Sr2NiCu (P63/mmc), (0001) surface by DFT (r2SCAN) => r2SCAN-calculated energy of nondissociative adsorption of NH3 -0.55 eV
Sc8As4Se3 (C2/m), (001) surface by DFT (r2SCAN) => r2SCAN-calculated energy of nondissociative adsorption of NH3 -1.02 eV
cubic Ti3InB(100) slab (Pm-3m) by DFT (r2SCAN) => r2SCAN-calculated energy of nondissociative adsorption of NH3 -1.11 eV
LaSbTe (P4/nmm), (001) surface by DFT (r2SCAN) => r2SCAN-calculated energy of nondissociative adsorption of NH3 -0.88 eV
cubic ThPb3(111) slab (Pm-3m) by DFT (r2SCAN) => r2SCAN-calculated energy of nondissociative adsorption of NH3 -1.08 eV
tetragonal Mo5GeB2(001) slab (I4/mcm) by DFT (r2SCAN) => r2SCAN-calculated energy of nondissociative adsorption of NH3 -1.13 eV
tetragonal Sc5SbTe4(001) slab (I4/m) by DFT (r2SCAN) => r2SCAN-calculated energy of nondissociative adsorption of NH3 -1.04 eV
hexagonal LaGaBi2(30-31) slab (P6/mmm) by DFT (r2SCAN) => r2SCAN-calculated energy of nondissociative adsorption of NH3 -1.00 eV
rhombohedral Ca2Al3Si(0001) slab (R-3m) by DFT (r2SCAN) => r2SCAN-calculated energy of nondissociative adsorption of NH3 -0.87 eV
orthorhombic Ca2LaAu3(010) slab (Cmmm) by DFT (r2SCAN) => r2SCAN-calculated energy of nondissociative adsorption of NH3 -0.78 eV
hexagonal Yb3Ge5(10-10) slab (P-62m) by DFT (r2SCAN) => r2SCAN-calculated energy of nondissociative adsorption of NH3 -1.16 eV
tetragonal DyMn2Si2(103) slab (I4/mmm) by DFT (r2SCAN) => r2SCAN-calculated energy of nondissociative adsorption of NH3 -0.97 eV
orthorhombic CoP(011) slab by DFT (r2SCAN) => r2SCAN-calculated energy of nondissociative adsorption of NH3 -0.59 eV
rock-salt TiN (Fm-3m), (100) surface by DFT (r2SCAN) => r2SCAN-calculated energy of nondissociative adsorption of NH3 -0.68 eV
cubic LiGa(111) slab (Fd-3m) by DFT (r2SCAN) => r2SCAN-calculated energy of nondissociative adsorption of NH3 -0.63 eV
monoclinic Ce3GeTe2(001) slab (C2/m) by DFT (r2SCAN) => r2SCAN-calculated energy of nondissociative adsorption of NH3 -1.09 eV